{"compound": "KTlCl₂ (potassium thallium chloride)", "space_group": "R3m", "method": "LC-ωPBE", "calculated max. energy gap near EF [eV]": 9.618, "calculated HOMO-LUMO gap [eV]": 9.618}
{"compound": "Ca₅Zn₄Ge (calcium zinc germanide)", "system": "(110)-oriented film, roughly 10 angstroms thick, using the ordered phase's crystallographic axes, outermost calcium atoms replaced by strontium", "method": "rev-vdW-DF2", "electronic density of states near the Fermi level (within about 0.2 eV) [states/eV per atom]": 0.805}
{"compound": "intermetallic Sc₅Rh₄Sn", "space_group": "P4/mmm", "method": "PBEsol", "formation energy [eV/atom]": -0.92}
{"compound": "NbMoS₃Se", "space_group": "Pm", "system": "2D sheet, 1-layer slab", "method": "r2SCAN+D3(BJ)", "energy of cleavage [J m⁻²]": 0.49}
{"compound": "MgHgZnS₃ (magnesium mercury zinc sulfide)", "space_group": "Imm2", "system": "(010) facet, 4.0-Å-thick slab", "method": "SG4", "calculated bandgap [eV]": 2.07}
{"compound": "MgF2", "system": "(110) film, about 10 Å thick, with H for the outermost F", "method": "HSE06", "calculated bandgap [eV]": 4.90}
{"compound": "CoB₂SnO₆", "space_group": "R-3", "system": "N at the O position (N_O), 1 out of 18", "method": "PBEsol", "net spin magnetisation per cell [Bohr magnetons]": 8, "maximum atom-resolved spin moment [Bohr magnetons]": 2.588}
{"compound": "CoTeBr", "space_group": "Pmmn", "method": "r²SCAN", "remark": "doubtful: it includes the strain energy of another functional's geometry", "formation energy [eV/atom]": -0.35}
{"compound": "BaPtGa3", "system": "(100) film, about 11 Å thick, with Al for the outermost Ga", "method": "HSE12s", "electronic density of states near the Fermi level (within about 0.2 eV) [states/eV per atom]": 0.540}
{"compound": "ZrNb₅N₆ (zirconium niobium nitride)", "space_group": "P-6m2", "system": "C at the N position (C_N) (site 1 of 3), 1 out of 24", "method": "SevenNet-0 (machine-learned potential)", "substitution energy E_sub [eV]": 1.11}
{"compound": "intermetallic Mg₅Cu₄Zn", "space_group": "P4/mmm", "method": "HSE06", "calculated bandgap [eV]": 0.00}
{"compound": "intermetallic Ag₆Cu₃AlIn₂", "space_group": "C2/m", "method": "HSE06", "electronic density of states near the Fermi level (within about 0.4 eV) [states/eV per atom]": 0.250}
{"compound": "Ca₂Pt₇GaP₃ (calcium platinum gallium phosphide)", "space_group": "I-4m2", "method": "WC", "electronic density of states near the Fermi level (within about 0.4 eV) [states/eV per atom]": 0.346}
{"compound": "CaRhAsF", "space_group": "P4/nmm", "method": "r²SCAN", "atomic volume [A^3/atom]": 16.6}
{"compound": "antifluorite magnesium germanide", "system": "vanadium at the Mg position, 1 out of 32", "method": "r²SCAN", "a-axis lattice constant [Å]": 6.353, "average of the 4 shortest interatomic distances from the doping site [Å]": 2.683, "ΔV/V (per-atom volumes) [%]": -0.616}
{"compound": "La₆CSb₂", "system": "(111)-oriented film, roughly 12 angstroms thick, using the ordered phase's crystallographic axes, outermost lanthanum atoms replaced by yttrium", "method": "HSE06", "electronic density of states near the Fermi level (within about 0.2 eV) [states/eV per atom]": 0.737}